V on Si's site in 4H-SiC (P63mc) (4H polytype, quasi-cubic (k) Si site, charge -1, 2 unpaired electrons, no free-carrier scattering, averaged over directions) was studied in r2SCAN + T-matrix and Boltzmann transport (remark: this method missed its lab check on dopants that give free carriers; the defect's scattering is probably a little low; leaves out scattering by the defect's spin or reorientation), where its κ_lat(300 K) at a defect concentration of 1×10¹⁷ cm⁻³ equals 427 W/mK, its lattice thermal conductivity at 300 K for a defect concentration of 1 × 10¹⁸ cm⁻³ equals 417 W/mK, its lattice thermal conductivity κl (300 K, 1e19 defects/cm³) equals 357 W/mK, its lattice thermal conductivity κL (300 K, 1e20 defects/cm³) equals 220 W/mK and its lattice thermal conductivity (LTC) with 1 × 10^21 defects/cm^3 at T = 300 K equals 102 W/mK.
A substitutional calcium impurity in C (No. 227) (defect charge -2, carrier-phonon scattering not included) was studied in r2SCAN + T-matrix and Boltzmann transport (remark: this method missed its lab check on dopants that give free carriers), where its κ_lat(300 K) at a defect concentration of 1×10¹⁷ cm⁻³ equals 2330 W/mK, its lattice thermal conductivity at 300 K for a defect concentration of 1 × 10¹⁸ cm⁻³ equals 2200 W/mK, its lattice thermal conductivity κl (300 K, 1e19 defects/cm³) equals 1490 W/mK and its lattice thermal conductivity κL (300 K, 1e20 defects/cm³) equals 462 W/mK.
An antimony-on-indium substitution in GaInO4Zn (No. 160) (ordered structure, +2 charge state, defect concentration 1×10²⁰ cm⁻³, electron-phonon scattering neglected) was studied in PBEsol (partly with r2SCAN force constants) + T-matrix and Boltzmann transport (remark: the same calculation in r2SCAN missed its lab check on dopants that give free carriers; the defect's scattering is probably a little low; the real, disordered material conducts heat much less well), where its lattice thermal conductivity perpendicular to the c axis at 300 K equals 23.1 W/mK and its lattice contribution to the thermal conductivity in the c direction at 300 K equals 17.4 W/mK.
Within r2SCAN + T-matrix and Boltzmann transport, a lithium-on-gallium substitution in beta-Ga2O3 (Ga_tet site, -2 charge state, n_def = 1×10²⁰ cm⁻³, scattering by free carriers not included, isotropic average) (remark: this method missed its lab check on dopants that give free carriers; the defect's scattering is probably a little low; the change in the bonds probably reaches beyond the atoms calculated) is found to have a κ_lat at 300 K with the defect modeled as a pure force-constant perturbation of 16.0 W/mK.
Within PBEsol (partly with r2SCAN force constants) + T-matrix and Boltzmann transport, a silicon-on-zinc substitution in wurtzite OZn (No. 186) (defect charge +2, conc. 1E20 cm-3, w/o free-carrier scattering, directional avg.) (remark: the same calculation in r2SCAN missed its lab check on dopants that give free carriers) is found to have a lattice thermal conductivity κL at 300 K in the mass-only approximation for defect scattering of 43.0 W/mK.
Within PBEsol (partly with r2SCAN force constants) + T-matrix and Boltzmann transport, a silicon-on-gallium substitution in zinc-blende AsGa (No. 216) (q = +1, defect density 1×10²⁰ cm⁻³, without phonon-carrier scattering) (remark: the same calculation in r2SCAN missed its lab check on dopants that give free carriers; the defect's scattering is probably a little low) is found to have a κ_lat at 300 K with the defect modeled as a pure force-constant perturbation of 32.9 W/mK.
Within PBEsol (partly with r2SCAN force constants) + T-matrix and Boltzmann transport, P on Al's site in zinc-blende AlAs (F-43m) (neutral, 1e20 defects/cm³) (remark: the same calculation in r2SCAN missed its lab check; from a small supercell, whose images affect the defect strongly; the force constants are rough) is found to have a lattice thermal conductivity κL at 300 K in the mass-only approximation for defect scattering of 70.2 W/mK and a κ_lat at 300 K with the defect modeled as a pure force-constant perturbation of 23.6 W/mK.
Within PBEsol (partly with r2SCAN force constants) + T-matrix and Boltzmann transport, an antimony-on-aluminum substitution in wurtzite AlN (No. 186) (defect charge -2, conc. 1E20 cm-3, w/o free-carrier scattering, directional avg.) (remark: the same calculation in r2SCAN missed its lab check on dopants that give free carriers; the defect's scattering is probably a little low; from a small supercell, whose images affect the defect strongly) is found to have a phonon thermal conductivity at 300 K with mean free paths limited to 20 nm by boundary scattering of 22.8 W/mK, a phonon thermal conductivity at 300 K with mean free paths limited to 100 nm by boundary scattering of 38.8 W/mK and a phonon thermal conductivity at 300 K with mean free paths limited to 1000 nm by boundary scattering of 51.3 W/mK.
Within r2SCAN + T-matrix and Boltzmann transport, a zinc-on-aluminum substitution in corundum (Al2O3) (q = -1, without phonon-carrier scattering, orientational average) (remark: this method missed its lab check on dopants that give free carriers; the defect's scattering is probably a little low) is found to have a κ_lat(300 K) at a defect concentration of 1×10¹⁷ cm⁻³ of 39.5 W/mK, a lattice thermal conductivity at 300 K for a defect concentration of 1 × 10¹⁸ cm⁻³ of 39.4 W/mK, a lattice thermal conductivity κl (300 K, 1e19 defects/cm³) of 38.2 W/mK, a lattice thermal conductivity κL (300 K, 1e20 defects/cm³) of 31.6 W/mK and a lattice thermal conductivity (LTC) with 1 × 10^21 defects/cm^3 at T = 300 K of 18.2 W/mK.
A cobalt-on-indium substitution in zinc-blende InP (No. 216) (q = -1, 3 unpaired spins, without phonon-carrier scattering) was studied in HSE06 (partly with r2SCAN force constants) + T-matrix and Boltzmann transport (remark: the same calculation in r2SCAN missed its lab check on dopants that give free carriers; the defect's scattering is probably a little low; leaves out scattering by the defect's spin or reorientation), where its κ_lat(300 K) at a defect concentration of 1×10¹⁷ cm⁻³ equals 71.6 W/mK, its lattice thermal conductivity at 300 K for a defect concentration of 1 × 10¹⁸ cm⁻³ equals 70.9 W/mK, its lattice thermal conductivity κl (300 K, 1e19 defects/cm³) equals 65.0 W/mK, its lattice thermal conductivity κL (300 K, 1e20 defects/cm³) equals 41.4 W/mK and its lattice thermal conductivity (LTC) with 1 × 10^21 defects/cm^3 at T = 300 K equals 17.2 W/mK.
Within PBEsol (partly with r2SCAN force constants) + T-matrix and Boltzmann transport, a carbon-on-oxygen substitution in bixbyite In2O3 (net charge +4, off-centre C in the optimised geometry, akin to an interstitial with an adjacent vacancy, scattering by mobile carriers omitted) (remark: the same calculation in r2SCAN missed its lab check on dopants that give free carriers; the defect's scattering is probably a little low; the change in the bonds probably reaches beyond the atoms calculated; rough, as it's largely extrapolated to long waves; rough, as an atom is too loosely held to be harmonic) is found to have a lattice thermal conductivity (LTC) with 1 × 10^21 defects/cm^3 at T = 300 K of 3.94 W/mK.
Within HSE06 (partly with r2SCAN force constants) + T-matrix and Boltzmann transport, carbon at an interstitial site in cubic BN (+1 charge state with 1 unpaired e⁻, excluding scattering by free carriers) (remark: the same calculation in r2SCAN missed its lab check on dopants that give free carriers; the defect's scattering is probably a little low; leaves out scattering by the defect's spin or reorientation; from a small supercell, whose images affect the defect strongly) is found to have a κ_lat(300 K) at a defect concentration of 1×10¹⁷ cm⁻³ of 903 W/mK, a lattice thermal conductivity at 300 K for a defect concentration of 1 × 10¹⁸ cm⁻³ of 882 W/mK, a lattice thermal conductivity κl (300 K, 1e19 defects/cm³) of 742 W/mK, a lattice thermal conductivity κL (300 K, 1e20 defects/cm³) of 409 W/mK and a lattice thermal conductivity (LTC) with 1 × 10^21 defects/cm^3 at T = 300 K of 158 W/mK.
Carbon at an interstitial site in diamond cubic Si (charge-neutral) was studied in HSE06 (partly with r2SCAN force constants) + T-matrix and Boltzmann transport (remark: the same calculation in r2SCAN missed its lab check; rough, as it's largely extrapolated to long waves; rough, as its electronic state depends on the k-points; rough, as an atom is too loosely held to be harmonic), where its lattice thermal conductivity (LTC) with 1 × 10^21 defects/cm^3 at T = 300 K equals 23.0 W/mK.
A bromine-on-oxygen substitution in rock-salt MgO (defect charge +1, carrier-phonon scattering not included) was studied in HSE06 (partly with r2SCAN force constants) + T-matrix and Boltzmann transport (remark: the same calculation in r2SCAN missed its lab check on dopants that give free carriers; the defect's scattering is probably a little low), where its κ_lat(300 K) at a defect concentration of 1×10¹⁷ cm⁻³ equals 54.8 W/mK, its lattice thermal conductivity at 300 K for a defect concentration of 1 × 10¹⁸ cm⁻³ equals 54.5 W/mK, its lattice thermal conductivity κl (300 K, 1e19 defects/cm³) equals 51.7 W/mK, its lattice thermal conductivity κL (300 K, 1e20 defects/cm³) equals 38.6 W/mK and its lattice thermal conductivity (LTC) with 1 × 10^21 defects/cm^3 at T = 300 K equals 18.6 W/mK.
A chromium-on-germanium substitution in zinc-blende GeSi (ordered structure, neutral charge state, 2 unpaired electrons, defect concentration 1×10²⁰ cm⁻³) was studied in PBEsol (partly with r2SCAN force constants) + T-matrix and Boltzmann transport (remark: the same calculation in r2SCAN missed its lab check; leaves out scattering by the defect's spin or reorientation; from a small supercell, whose images affect the defect strongly; the real, disordered material conducts heat much less well), where its lattice thermal conductivity κL at 300 K in the mass-only approximation for defect scattering equals 98.5 W/mK and its κ_lat at 300 K with the defect modeled as a pure force-constant perturbation equals 47.3 W/mK.